When carbon on the silicon site near the interface of SiO2 with the polar faces of 4H-SiC (model 3) (1.6 Å deep in 4H-SiC from interface 2, SiO2 on the (000-1) C face, 4-fold C-coordinated site) is calculated with HSE06 (remark: one site in one model), the total spin moment in charge state -2 is 0.00 μ_B, the nearest-neighbour distance of the C atom (C–C), q = -2 is 1.577 angstrom and the net atomic charge on the C atom from IAO population analysis, charge state -2 is 0.07 e.
When B on Si's site with added H near the interface of pseudomorphic Si0.75Ge0.25 on Si(001) (7.5 Å from interface 1 on the Si side) is calculated with HSE06 (remark: one site in one model; the passivant doesn't stay bonded at the defect), the total spin moment in charge state -1 is 1 μ_B and the highest Hirshfeld atomic spin density, on H, q = -1 is 0.17 μ_B.
We ran HSE06 on interstitial O near the orthorhombic Hf0.5Zr0.5O2(100)/amorphous Al2O3 interface (0.6 Å into the orthorhombic Hf0.5Zr0.5O2 from interface 1, bonded to 1 Hf + 1 O + 1 Zr at charge 0, bonded to 2 Al + 1 Hf + 1 Zr at charge -2) (remark: one site in one model; the defect moves or rebonds away from this site) and found that its total spin moment in charge state -1 is 1 μ_B, its shortest bond length of the O atom, to Al, charge state -1 is 2.011 angstrom, its net atomic charge on the O atom from IAO population analysis, charge state -1 is -0.83 e and its highest Hirshfeld atomic spin density, on O, q = -1 is 0.75 μ_B.
We ran HSE06 on interstitial O near the interface of orthorhombic Hf0.5Zr0.5O2(100) on amorphous SiO2 (0.2 Å into the orthorhombic Hf0.5Zr0.5O2 from interface 1, bonded to 1 Hf + 2 Zr at charge +1, bonded to 1 Hf + 2 Zr at charge -2) (remark: one site in one model; the defect moves or rebonds away from this site) and found that its total spin moment in charge state -1 is 1 μ_B, its shortest bond length of the O atom, to Zr, charge state -1 is 2.112 angstrom, its net atomic charge on the O atom from IAO population analysis, charge state -1 is -0.70 e and its highest Hirshfeld atomic spin density, on O, q = -1 is 0.62 μ_B.
When an As-site vacancy near the interface of Al2O3 atop As-terminated In0.5Ga0.5As(001) (9.7 Å deep in In0.5Ga0.5As, measured from interface 1 (upper As-terminated (001) face of In0.5Ga0.5As against Al2O3), 2 Ga + 2 In neighbours) is calculated with HSE06 (remark: one site in one model), the total spin moment in charge state +1 is 0.00 μ_B and the smallest In-In interatomic distance across the vacant site (charge state +1) is 3.04 angstrom.
We ran HSE06 on interstitial H near the interface of Hf0.5Zr0.5O2/SiO2 on Si(001) (3.1 Å into the amorphous Hf0.5Zr0.5O2 from interface 2, the first interface of SiO2 with Hf0.5Zr0.5O2, bonded to 1 O at charge +1, bonded to 2 Hf + 1 Zr at charge -1) (remark: one site in one model; the H stays a proton, with its electrons on the stack's own atoms) and found that its total spin moment in charge state 0 is 1 μ_B, its shortest bond length of the H atom, to O, charge state 0 is 0.972 angstrom, its net atomic charge on the H atom from IAO population analysis, charge state 0 is 0.37 e and its highest Hirshfeld atomic spin density, on Zr, q = 0 is 0.42 μ_B.
When an O vacancy with added NH near the a-HfO2/a-InGaZn4O7 interface (a-HfO2 side of interface 1, d = 0.2 Å) is calculated with HSE06 (remark: one site in one model; the passivant doesn't stay bonded at the defect; the defect moves or rebonds away from this site), the total spin moment in charge state +6 is 0.00 μ_B.
When V_O with added F near the a-HfO2/a-SiO2 interface (model 2) (a-HfO2 side of interface 1, d = 1.0 Å) is calculated with HSE06 (remark: one site in one model), the total spin moment in charge state +1 is 0.00 μ_B, the shortest bond length of the F atom, to Hf, charge state +1 is 2.183 angstrom and the net atomic charge on the F atom from IAO population analysis, charge state +1 is -0.48 e.